Calculations on pseudomorphic Ta/Al(110) with rev-vdW-DF2 (remark: the same calculation in r2SCAN+rVV10 missed its lab check on wetting) yield an energy per atom to add monolayer 1 from the unstrained bulk metal (negative if it wets) of 1.24 eV, an energy per atom to add monolayer 2 from the unstrained bulk metal of -0.02 eV, an energy per atom to add monolayer 3 from the unstrained bulk metal of 0.24 eV, a change in surface energy from the first monolayer, against the bulk metal of 1.72 J/m², a binding energy per atom of the first monolayer against free atoms (positive if bound) of 7.02 eV and an energy per atom to bury the first monolayer under the substrate's top layer of -1.51 eV.
With DFT (PBEsol), we obtain for the Ta-terminated rock-salt TaN(111) / hcp Ru(0001) junction (listed from the bottom up, matched at 3:4 surface cells, strained by up to 0.2%, each crystal's close-packed rows turned from the last one's by 30°) (remark: the same calculation in r2SCAN missed its lab check; an idealized interface) a work of adhesion (between the lower TaN and the upper Ru) of 6.01 J/m².
Calculations on (2,4-dimethylpentadienyl)(ethylcyclopentadienyl)ruthenium adsorbed on a full inhibitor layer of butanethiol (bound by BuSH → C4H9S* + ½ H2; 5.7 per nm²) on clean Ru(0001) (1.57 nm² cell) with r²SCAN+rVV10 yield a shortest distance from the molecule's C to an inhibitor's H of 2.73 Å, a height of the precursor's Ru above the undisturbed layer's top heavy atom of 3.6 Å and a net Bader charge of the adsorbed molecule of 0.02 e.
With harmonic transition-state theory on rev-vdW-DF2, we obtain for the reaction Ti(N(CH3)2)* → Ti(CH3NCH2)* + H* on Si/Ti-terminated Ti5Si3(0001) (remark: this method missed its lab check on barriers; the program warned about an electronic state) a log10 of the forward rate constant in s⁻¹ (200 °C) of 13.0, a log10 of the forward rate constant in s⁻¹ (300 °C) of 13.1, a log10 of the forward rate constant in s⁻¹ (400 °C) of 13.1 and a log10 of the backward rate constant in s⁻¹ (300 °C, per site at unit coverages) of -1.4.
Calculations on the formation of Ni(TMEDA)Cl* and AlCl3* from Ni(TMEDA)Cl2* and AlCl2* over Al/Ni-terminated NiAl(110) (tmeda: tetramethylethylenediamine) with RPBE//rev-vdW-DF2 (remark: this method puts whole depositions too far uphill) yield a reaction energy (each species adsorbed separately) of -0.91 eV.
Calculations on a Ga atom (neighbours O at 1.91, 1.92, 1.94, 1.96 and 1.98 Å; nearest metal Ga at 2.83 Å; 4.82 Å from the defect) at an O vacancy (charge +1; the missing O was bonded to 2 Ga and 1 Zn; nearest metals Ga at 1.6 Å, Zn at 2.0 Å, Ga at 2.5 Å, Ga at 2.8 Å and Ga at 3.2 Å) in amorphous Ga-Zn oxide (Ga:Zn = 5:1) with HSE06 on r²SCAN geometries (remark: a learned potential made the glass; this form is never the stable one in HSE06) yield a net s spin on the atom (in its PAW sphere) of 0.003 electrons, a net p spin on the atom (in its PAW sphere) of 0.002 electrons and a net d spin on the atom (in its PAW sphere) of 0.001 electrons.
With rev-vdW-DF2//r²SCAN+rVV10, we obtain for Si(110) bearing one H per top Si atom, following adsorption of 4.8 H per nm² (1.25 nm² cell) (remark: a rebuilt layer, which a real surface needn't reach; r2SCAN+rVV10 missed its lab check on level shifts) a shift of the vacuum level from the unmodified surface (against the potential deep in the slab) of 0.05 eV.
With r2SCAN meta-GGA, we obtain for a free-standing 1.58 nm diameter [100] nanowire of PtAl (space group P213) (66 atoms per repeat, as Al33Pt33) a density of states at the Fermi level of 0.260 states/(eV atom).